Simulation summary

When RbK2H2F (I4/mmm) is calculated with DFT (PBEsol), the V/N is 21.7 Å^3/atom.
We ran DFT (PBEsol) on triclinic ordered Au2Si0.5Ge0.5O3 (No. 1) (remark: doubtful: two programs disagree under PBEsol) and found that its m_e* is 0.77 m0.
We ran DFT (PBEsol) on Zr2In (C2/m) and found that its mean density of states in a window of roughly ±0.2 eV centred on E_F is 0.704 states/eV per atom.
When tetragonal Ag3O4Sb (No. 91) is calculated with r2SCAN meta-GGA (remark: doubtful: two programs disagree under PBEsol), the formation energy per atom is -0.77 eV atom⁻¹.
When the rhombohedral CoSi4Ti(11-20) surface (No. 166) (3.6 Å thick layer) is calculated with optB86b-vdW, the electron work function is 4.69 eV.
When the tetragonal Au2BaInSn(100) surface (No. 119) (9.3 Å thick layer) is calculated with DFT (PBEsol), the electron work function is 3.84 eV.
When neutral Ge_i in trigonal GeIO6Rb (No. 149) (27 atoms per supercell) is calculated with HISS+SOC, the computed widest gap in the density of states around E_F is 4.050 eV and the computed energy separation between the highest filled and lowest empty states is 4.050 eV.
We ran DFT (PBEsol) on orthorhombic ordered Mg0.5Zn0.5Te (No. 31) and found that its V/N is 30.6 Å^3/atom.
We ran HISS on the hexagonal Ge6MgNi6(10-11) surface (No. 191) (7.6 Å thick layer) and found that its mean density of states in a window of roughly ±0.2 eV centred on E_F is 0.217 states/eV per atom.
When Sc3AlAs4S16 (I-4) is calculated with r2SCAN meta-GGA, the orientationally averaged effective hole mass (harmonic average) is 2.227 m0.
When Ba3CaAu2O4Cl2 (Pm) is calculated with SevenNet-0 (machine-learned potential), the formation energy per atom is -2.12 eV atom⁻¹.
When tetragonal ordered Mg0.25Cd0.25Hg0.25Zn0.25S (No. 82) is calculated with HSE06 hybrid DFT, the m_e* is 0.19 m0.
We ran DFT (PBEsol) on a thin film exposing the (11-20) face of La2Zn2Zr3 (approximately 8 Å thick, indexed in the unit cell of the ordered structure) and found that its mean density of states in a window of roughly ±0.2 eV centred on E_F is 1.170 states/eV per atom.
We ran MACE-MPA-0 (machine-learned potential) on the (100) surface of CrCo5 (C2/m) (7.3 Å film) and found that its surface energy σ is 2.58 J/m^2.
When monoclinic H4Li4OS3 (No. 6) is calculated with AM05, the formation energy per atom is -0.96 eV atom⁻¹.
When the trigonal GeTe2Y3(10-10) surface (No. 164) (11.0 Å thick layer) is calculated with HSE06 hybrid DFT, the mean density of states in a window of roughly ±0.2 eV centred on E_F is 0.372 states/eV per atom.
We ran r2SCAN meta-GGA on La_Y in rhombohedral Ca4ScTe8Y3 (No. 166) (sublattice concentration 1/6) and found that its mean density of states in a window of roughly ±0.4 eV centred on E_F is 0.492 states/eV per atom.
When neutral Cl_Os in rhombohedral Cl6OsTl (No. 166) (32 atoms per supercell) is calculated with DFT-LDA, the total spin moment per cell is 3.001 μB and the maximum spin magnetic moment on a single atom is 1.709 μB.
We ran HSE12s on the orthorhombic titanium monosilicide(010) surface (No. 63) (14.0 Å thick layer) and found that its electron work function is 3.47 eV.
We ran DFT (PBEsol) on the trigonal Cs2F6Fe(11-20) surface (No. 164) (9.1 Å thick layer) and found that its magnetic moment per atom is 0.44 μ_B/atom.
When a (10-10) film of RhIn2 (about 13 Å thick, with Mg for the outermost In) is calculated with HSE12s, the electron work function is 3.62 eV.
When a neutral P vacancy (site 6 of 7) in In7AlP7As (Pm) (32-atom cell, from the pure elements) is calculated with HSE06 hybrid DFT (remark: doubtful: it includes the strain energy of another functional's geometry), the formation enthalpy is 2.88 eV.
We ran DFT (PBEsol) on the tetragonal HfN2Zn(110) surface (No. 122) (6.6 Å thick layer) and found that its computed energy band gap is 1.16 eV.
We ran PET-MAD-S 1.6 (machine-learned potential) on Ag4Al3 (R3) and found that its Voigt–Reuss–Hill shear modulus is 22.49 GPa, its polycrystalline Young's modulus (Hill) is 62.25 GPa, its C11 is 116.4 GPa, its C12 is 71.25 GPa, its C13 is 76.74 GPa and its C33 is 122.7 GPa.